Simulation summary

[DFT (r2SCAN)] Sr2Th3Sn3C in P63/mcm, (0001) surface: surface energy = 0.81 J/m^2
[hybrid DFT (HSE06)] triclinic Hg₂Mo₃I₈ in P1̄, no. 2: calculated VBM–CBM gap = 2.27 eV
[DFT (r2SCAN)] Pa3O in Immm: volumetric mass density = 14.15 g/cc, formation energy ΔEcp relative to the most competing phases = 268 meV/atom, energy of cohesion = 6.66 eV/atom, total DOS at the Fermi energy = 1.33 per eV per atom
[DFT (r2SCAN)] triclinic Lu₄Zr₃O₁₂ in P1̄, no. 2: volume per atom = 12.8 Å^3/atom